First-principles data

crystal & case & theory & remark & result \\
\hline
CH3COOH/In$_{0.5}$Ga$_{0.5}$As(110) (clean surface) & molecular adsorption, coverage 0.69 nm⁻² & rev-vdW-DF2//r²SCAN+rVV10 & the same calculation in r2SCAN+rVV10 missed its lab check; the alloy is an ordered stand-in & adsorption energy (negative if bound) -0.83 eV \\
Ge(111), with one F on each top Ge atom & etch step (*Ge)3GeF + HF(g) → (*Ge)2GeF2 + *GeH (HF breaking the Ge-Ge back bond), 1.25 nm² cell & transition-state theory on rev-vdW-DF2//r²SCAN+rVV10 & r2SCAN+rVV10 missed its lab check on barriers & log10 of the rate constant of crossing the barrier in s⁻¹ (from the adsorbed state, 25 °C) -15.7; log10 of the rate constant of crossing the barrier in s⁻¹ (from the adsorbed state, 250 °C) -3.6 \\